Calculated properties

Pd₄Fe₃Pt₅Co₄Ni₄ (#107) by GGA-PBEsol -> average volume per atom 13 Å³ per atom
TiAl₂ (#65), antimony dopant on a titanium site (SbTi), 1 of 12 replaced by r²SCAN+SOC -> substitutional energy 3.0 eV
Rb₂LiRhH₆ (#164), neutral missing lithium atom (VLi), pure-element reservoirs, 60-atom supercell by HSE06 (remark: doubtful: it includes the strain energy of another functional's geometry) -> E_form 4.0 eV
B-vanadium(V) oxide, hafnium dopant on a vanadium site (Hf_V), dopant: Hf, 12.5% by r²SCAN -> lattice constant a 12.17 Å, lattice constant b 4.675 Å, c 5.414 Å, mean dopant-site bond length (CN = 3) 2.010 Å, atomic volume change ΔΩ/Ω0 4.916 %
Y₂CrMoCSi₂ (#8) by PET-OMat-S (machine-learned potential) -> average volume per atom 17 Å³ per atom
Na2WO4 (R-3) by GW (G0W0 from r²SCAN) (remark: doubtful: the k-mesh, or the interpolation on it, may be too coarse) -> calculated Eg 7.0 eV
TeAsCl, oxygen dopant on a chlorine site (OCl) in a sheet, 1 of 12 replaced by HSE12s (remark: doubtful) -> total spin moment ms of the cell 1 μ_B
(100)-oriented Li₂BaGeO₄ surface (#121), 8.1 Å slab by HSE06 -> mean nearest-neighbour distance 1.916 Å, film thickness (nucleus to nucleus) 7.120 Å, shortest nearest-neighbor distance 1.743 Å
WAlO₄ (#65) by HSE06 -> calculated Eg 0.0 eV
akimotoite (magnesium metasilicate) (#148), bromine dopant on an oxygen site (BrO), dopant: Br, 2.38% by WC -> total spin moment ms of the cell 1 μ_B, highest spin magnetic moment among all atomic sites 0.443 μ_B
NaLiH₆Si₄O₁₂ (#9) by r²SCAN+D3(BJ) -> effective mass of electrons 0.51 m_e
Hf₂MnRh, (110)-oriented film, thickness ≈ 9 Å by HSE06 (remark: doubtful) -> work function φ 4.1 eV
Ag₂GeS₃ (#36), rhenium dopant on a germanium site (ReGe), dopant: Re, 16.7% by HSE06 -> lattice constant a 11.92 Å, lattice constant b 7.079 Å, c 6.459 Å, mean dopant-site bond length (CN = 4) 2.236 Å, atomic volume change ΔΩ/Ω0 0.049 %
MgCuSb (#36), neutral antisite magnesium on the copper sublattice (MgCu), 24 atoms/cell by GGA-PBEsol -> mean density of states in a window of roughly ±0.4 eV centred on EF 0.205 states/eV per atom
BaMo₆Te₈ (#148), neutral tellurium self-interstitial (Teᵢ), pure-element reservoirs, 30-atom supercell by PET-OMat-S (machine-learned potential) -> E_form 1.8 eV
Zr₃SSe₄Te (#156), phosphorus dopant on a sulfur site (PS), 1 of 4 replaced by r²SCAN+D3(BJ) (remark: doubtful: the average over energy may be far from the value at the Fermi level itself, and can even change the other way) -> mean density of states in a window of roughly ±0.4 eV centred on EF 0.115 states/eV per atom